Computed values

HSE06 on r2SCAN geometries predicts that an O atom (neighbours Ga at 1.84 Å (which has 4 O), Zn at 1.95 Å (4 O), In at 2.12 Å (4 O); 3.2 Å from the defect) at an O vacancy (charge +1; the missing O was bonded to 1 In and 3 Zn; nearest metals Zn at 2.0 Å, In at 2.1 Å, Zn at 2.2 Å, Zn at 2.5 Å and Zn at 3.4 Å) in amorphous InGaZnO<sub>4</sub> (remark: a learned potential made the glass; it may ionize in a larger cell; this form is never the stable one in HSE06) has a s contribution to the local spin moment in the PAW sphere of 0.006 electrons and a p-projected spin density integrated over the atomic PAW sphere of 0.052 electrons. LAK on r2SCAN geometries gives an In atom (neighbours O at 2.06, 2.08, 2.18, 2.20 and 2.37 Å; nearest metal Zn at 3.25 Å; 4.43 Å from the defect) at an O vacancy (charge +1; the missing O was bonded to 2 In and 2 Ga; nearest metals Ga at 1.8 Å, Ga at 2.1 Å, In at 2.2 Å, In at 2.5 Å and Zn at 3.3 Å) in amorphous In-Ga-Zn-O (In:Ga:Zn = 2:3:1) (remark: a learned potential made the glass; this form is never the stable one in HSE06) a s contribution to the local spin moment in the PAW sphere of 0.004 electrons, a p-projected spin density integrated over the atomic PAW sphere of 0.002 electrons and an atomic d spin population ρ<sub>d</sub> within the PAW radius of 0.001 electrons. LAK on r2SCAN geometries predicts that an In atom (neighbours O at 2.04, 2.09, 2.10, 2.19 and 2.28 Å; nearest metal Ga at 3.10 Å; 5.02 Å from the defect) at an O vacancy holding one H (charge 0; as H on metal; the missing O was bonded to 3 Ga; nearest metals Ga at 1.8 Å, Ga at 1.8 Å, Ga at 2.0 Å, Ga at 3.5 Å and Zn at 3.5 Å) in amorphous In-Ga-Zn-O (In:Ga:Zn = 1:3:2) (remark: a learned potential made the glass; it may ionize in a larger cell; this form is never the stable one in HSE06) has a s contribution to the local spin moment in the PAW sphere of 0.006 electrons, a p-projected spin density integrated over the atomic PAW sphere of 0.003 electrons and an atomic d spin population ρ<sub>d</sub> within the PAW radius of 0.001 electrons. HSE06 on r2SCAN geometries predicts that an O atom (neighbours Zn at 1.91 Å (which has 3 O), Zn at 1.97 Å (4 O), Zn at 1.99 Å (4 O), In at 2.42 Å (6 O); 2.49 Å from the defect) at an O vacancy holding two H (charge +1; as two H on metals; the missing O was bonded to 2 In and 2 Zn; nearest metals Zn at 1.8 Å, Zn at 2.4 Å, In at 2.5 Å, In at 2.6 Å and Zn at 2.7 Å) in amorphous InZnO_x (In/Zn = 1/3) (remark: a learned potential made the glass; the structure isn't a minimum in HSE06; this form is never the stable one in HSE06) has a s contribution to the local spin moment in the PAW sphere of 0.004 electrons and a p-projected spin density integrated over the atomic PAW sphere of 0.146 electrons. LAK on r2SCAN geometries predicts that an In atom (neighbours O at 2.09, 2.11, 2.15, 2.17 and 2.34 Å; nearest metal Ga at 3.04 Å; 4.83 Å from the defect) at an O vacancy holding two H (charge +1; as H2; the missing O was bonded to 1 In, 1 Ga and 1 Zn; nearest metals Ga at 2.0 Å, Zn at 2.0 Å, In at 2.9 Å, Ga at 3.1 Å and Ga at 3.2 Å) in amorphous In-Ga-Zn-O (In:Ga:Zn = 1:2:1) (remark: a learned potential made the glass; this form is never the stable one in HSE06) has a s contribution to the local spin moment in the PAW sphere of 0.003 electrons, a p-projected spin density integrated over the atomic PAW sphere of 0.000 electrons and an atomic d spin population ρ<sub>d</sub> within the PAW radius of 0.000 electrons. HSE06 on r2SCAN geometries predicts that an H atom (no metal; nearest O at 2.23 and 2.35 Å) with the most spin in its sphere at interstitial H (charge 0; as unbonded H; nearest metals Ga at 2.4 Å, Ga at 2.7 Å, Ga at 2.8 Å, Ga at 2.9 Å and Ga at 3.0 Å) in amorphous Ga<sub>2</sub>O<sub>3</sub> (remark: a learned potential made the glass; this form is never the stable one in HSE06) has a s contribution to the local spin moment in the PAW sphere of 0.358 electrons. LAK on r2SCAN geometries predicts that an O atom (neighbours Zn at 1.95 Å (which has 4 O), Zn at 1.96 Å (3 O), Zn at 1.97 Å (4 O), Zn at 2.00 Å (4 O); 3.31 Å from the defect) at an O vacancy (charge +1; the missing O was bonded to 4 Zn; nearest metals Zn at 1.7 Å, Zn at 2.1 Å, Zn at 2.1 Å, Zn at 2.6 Å and Zn at 3.2 Å) in amorphous GaZnO_x (Ga/Zn = 1/2) (remark: a learned potential made the glass; this form is never the stable one in HSE06) has a s contribution to the local spin moment in the PAW sphere of 0.005 electrons and a p-projected spin density integrated over the atomic PAW sphere of 0.037 electrons. HSE06 on r2SCAN geometries gives a Ga atom (neighbours O at 1.87, 1.91 and 1.96 Å; nearest metal Ga at 2.89 Å; 1.64 Å from the defect) with the most spin in its sphere at an O vacancy holding one H (charge 0; as H on metal; the missing O was bonded to 3 In and 1 Ga; nearest metals Ga at 1.6 Å, In at 2.3 Å, In at 2.5 Å, In at 3.6 Å and Ga at 3.8 Å) in amorphous In-Ga-Zn-O (In:Ga:Zn = 3:1:1) (remark: a learned potential made the glass; it may ionize in a larger cell; this form is never the stable one in HSE06) a s contribution to the local spin moment in the PAW sphere of 0.184 electrons, a p-projected spin density integrated over the atomic PAW sphere of 0.089 electrons and an atomic d spin population ρ<sub>d</sub> within the PAW radius of 0.010 electrons. HSE06 on r2SCAN geometries predicts that a Ga atom (neighbours O at 1.87, 1.89, 1.92, 1.95 and 1.97 Å; nearest metal Ga at 2.82 Å; 4.1 Å from the defect) at an O vacancy (charge +1; the missing O was bonded to 3 Ga; nearest metals Ga at 2.0 Å, Ga at 2.4 Å, Ga at 2.5 Å, Ga at 3.1 Å and Zn at 3.5 Å) in amorphous GaZnO_x (Ga/Zn = 5/1) (remark: a learned potential made the glass; this form is never the stable one in HSE06) has a s contribution to the local spin moment in the PAW sphere of 0.002 electrons, a p-projected spin density integrated over the atomic PAW sphere of 0.000 electrons and an atomic d spin population ρ<sub>d</sub> within the PAW radius of 0.001 electrons. LAK on r2SCAN geometries predicts that a Ga atom (neighbours O at 1.80, 1.84, 1.84 and 1.85 Å; nearest metal Zn at 2.79 Å; 3.42 Å from the defect) at an O vacancy holding one H (charge 0; as H on metal; the missing O was bonded to 1 Ga and 3 Zn; nearest metals Zn at 1.7 Å, Zn at 2.0 Å, Ga at 2.2 Å, Zn at 2.7 Å and Ga at 3.3 Å) in amorphous Ga-Zn oxide (Ga:Zn = 1:1) (remark: a learned potential made the glass; this form is never the stable one in HSE06) has a s contribution to the local spin moment in the PAW sphere of -0.002 electrons, a p-projected spin density integrated over the atomic PAW sphere of -0.004 electrons and an atomic d spin population ρ<sub>d</sub> within the PAW radius of -0.001 electrons. LAK on r2SCAN geometries predicts that an In atom (neighbours O at 2.05, 2.06, 2.08 and 2.11 Å; nearest metal Zn at 3.23 Å; 2.56 Å from the defect) at an O vacancy holding two H (charge +1; as two H on metals; the missing O was bonded to 2 In and 1 Ga; nearest metals Ga at 1.7 Å, In at 2.1 Å, Zn at 3.1 Å, In at 3.3 Å and Zn at 3.3 Å) in amorphous In-Ga-Zn-O (In:Ga:Zn = 5:1:6) (remark: a learned potential made the glass; the structure isn't a minimum in HSE06; this form is never the stable one in HSE06) has a s contribution to the local spin moment in the PAW sphere of -0.003 electrons, a p-projected spin density integrated over the atomic PAW sphere of -0.003 electrons and an atomic d spin population ρ<sub>d</sub> within the PAW radius of 0.001 electrons. HSE06 on r2SCAN geometries predicts that an O atom (neighbours Zn at 1.96 Å (which has 4 O), In at 2.14 Å (5 O), In at 2.20 Å (5 O), In at 2.30 Å (4 O); 4.06 Å from the defect) at an O vacancy (charge +1; the missing O was bonded to 3 In; nearest metals In at 2.3 Å, In at 2.4 Å, In at 2.8 Å, In at 3.0 Å and In at 3.2 Å) in amorphous In-Zn oxide (In:Zn = 5:1) (remark: a learned potential made the glass; it may ionize in a larger cell; this form is never the stable one in HSE06) has a s contribution to the local spin moment in the PAW sphere of 0.008 electrons and a p-projected spin density integrated over the atomic PAW sphere of 0.036 electrons.